Calculated properties

[r2SCAN+U] (110) inverse trirutile V2WO6 surface, terminated by 3 O over V4W2O6, from the bulk band edges: electron affinity χ = 5.12 eV
[r²SCAN] (101) ZnCoPdO4 surface [Imma], terminated by Zn over 3 O, from the bulk band edges: electron affinity χ = 5.41 eV
[HSE] (001) alpha-BaSn(PO4)2 surface, terminated by half a plane of Ba over O, from the bulk band edges: electron affinity χ = -0.71 eV
[r2SCAN+rVV10] (110) ordered Mg0.75Cd0.25Te surface [P-43m], terminated by Mg2Te2 over MgCdTe2, from the bulk band edges: electron affinity χ = 3.55 eV
[HSE] (10-11) O3-NaCrO2 surface, terminated by half a plane of Na over O, from the bulk band edges: electron affinity χ = -0.24 eV
[r²SCAN] ZnSeO4·H2O [C2/c], (010) surface, ending in half a plane of Zn over 2 O, from the bulk band edges: electron affinity χ = 4.81 eV
[r2SCAN+rVV10] (102) VS3 surface [P2_1/m], terminated by half a plane of S over S, V, S, S, half a plane of S and S, from the bulk band edges: electron affinity χ = 4.47 eV
[r2SCAN+U] (11-1) TiVO4 surface [P2_1/c], terminated by O over TiVO2, from the bulk band edges: electron affinity χ = 6.05 eV
[r²SCAN] (100) Ti3O3N2 surface [Cmcm], terminated by Ti3O3N2 over Ti3O3N2, from the bulk band edges: electron affinity χ = 4.08 eV
[r²SCAN] Ba2CuWO6 [I4/mmm], (112) surface, ending in half a plane of O over O and Ba2CuWO2, from the bulk band edges: electron affinity χ = 4.57 eV
[HSE] (100) sulvanite-type Cu3NbSe4 surface, terminated by half a plane of Cu over 2 Se, from the bulk band edges: electron affinity χ = 2.92 eV
[r²SCAN] LiNdTi2O6 [Pmc21], (100) surface, ending in half a plane of LiO over O, from the bulk band edges (remark: 4f levels left out): electron affinity χ = 4.02 eV